At the r2SCAN on r2SCAN+rVV10 geometries level, a Cl atom (bonded to W) of intact adsorbed WOCl4 on uncovered (111) face of rhodium (surface concentration Γ = 1.01 nm⁻²) (remark: partly dissociated, with a bond stretched by over 18%; at best metastable, as a reacted form is lower) shows a Bader charge of Cl (ground state) of -0.51 e. According to r2SCAN on r2SCAN+rVV10 geometries, a Cl atom (bonded to 2 La of the surface) of reacted SiHCl3 (split into Cl2HSi (on La and O) and Cl (on La)) on clean hexagonal La<sub>2</sub>O<sub>3</sub>(0001) (surface concentration Γ = 0.83 nm⁻²) (remark: other products may be lower; a little less sure, as it converged slowly) has a Bader charge of Cl (with the core hole, counting its charge) of 0.00 e and an adsorbate's gain of Bader electrons with the core hole (which overstates the charge transfer) of 0.18.